Computed values

stannite Cu2HgGeS4 [I-42m], O substituting for S, 1 in 16 by MACE-MPA-0 (machine-learned potential) -> substitution energy E$_{sub}$ -0.78 eV
Pb3O4 [Pbam], B substituting for O (4-fold site), 1 in 16 by HSE06 -> substitution energy E$_{sub}$ 5.93 eV
stannite CCdTS [I$\bar{4}$2m, tetragonal], Pt-for-Cd substitution, sublattice concentration 1/4 by r²SCAN -> substitution energy E$_{sub}$ 2.09 eV
Au2Zn2Al [P2/c], Si substituting for Al, 1 in 6 by r²SCAN+SOC (remark: doubtful: it includes the strain energy of another functional's geometry) -> substitution energy E$_{sub}$ 1.12 eV